Calculated properties

## Si(110)/V5Si3 interface
DFT-r2SCAN results
interface energy: 1.62 J m-2

## P21/m HfS3(001) on F-43m AlAs(110)
r2SCAN+rVV10 results
work of separation W_sep: 0.25 J m-2
shortest interfacial contact distance: 3.38 Å
interface dipole potential step ΔV: -0.06 eV

## I4/mcm W5Si3(110) on Pm-3m CsBr(110)
r2SCAN+rVV10 results
remark: this method failed a lab check: work of separation
work of separation W_sep: 0.60 J m-2

## InP(001)/Pd2Ge interface
DFT-r2SCAN results
interface energy: 0.74 J m-2

## P31c Si3N4(10-10) on Pnma SrRuO3(100)
r2SCAN+rVV10 results
remark: an idealized interface; this method failed its lab check
inverse interface capacitance 1/Ci (ions relaxed): -1.0 m²/F
interface contribution to EOT (relaxed ions): -0.3 Å

## 1L-PbI2 supported on TiTe2
r2SCAN+rVV10 results
ideal work of separation (unrelaxed): 0.189 J m-2
interlayer distance: 3.723 Å
contact work function: 5.031 eV
vacuum level shift on adding the 2D layer: -0.101 eV

## Fm-3m CeO2(111) on top of R-3m KPrO2(0001)
r2SCAN+rVV10 results
work of separation W_sep: 0.41 J m-2
shortest interfacial contact distance: 3.04 Å
interface dipole potential step ΔV: 2.81 eV

## B in place of Si at the interface of CoSi2(110) on Si(110), 1.59×10¹⁴ per cm²
DFT-r2SCAN results
remark: another sort of site lies lower; the contact is strongly strained; an idealized interface; this method failed its lab check
energy change on moving the impurity from the main interface site to the Co site in the bulk of CoSi2: 0.08 eV

## Pmmn Cu3Sn(100) on top of Immm Ti3B4(001)
r2SCAN+rVV10 results
work of separation W_sep: 3.08 J m-2
shortest interfacial contact distance: 2.18 Å
Φ(Cu3Sn) − Φ(Ti3B4): 0.91 eV

## R-3m Sb(0001) on top of Pm-3m LuMg(100)
r2SCAN+rVV10 results
work of separation W_sep: 2.37 J m-2
shortest interfacial contact distance: 2.86 Å
Φ(Sb) − Φ(LuMg): 0.89 eV

## P63/mmc Sr(10-11) on top of P63mc MgTe(10-10)
r2SCAN+rVV10 results
shortest interfacial contact distance: 3.32 Å
interface dipole potential step ΔV: -1.37 eV

## S substituting for Si at the NiSi(100)/Si(111) interface, areal density 1.3 × 10¹⁴ cm⁻²
DFT-r2SCAN results
remark: the contact is strongly strained; an idealized interface; this method failed its lab check
energy difference ΔE for Si-site substitution in bulk-like Si, measured from the main interface site: 1.61 eV
energy change on moving the solute from the main interface site to a substitutional site in the 6th Si atomic layer: 1.50 eV
energy change on moving the impurity from the main interface site to a substitutional site in the third atomic layer of Si: 0.61 eV
energy for Si-site substitution in the second atomic layer of Si with respect to the main interfacial site: 0.18 eV
energy on the substitutional site in the first atomic layer of Si relative to the main interface site: 0.00 eV
energy change on moving the impurity from the main interface site to the Si site in the bulk of NiSi: 0.97 eV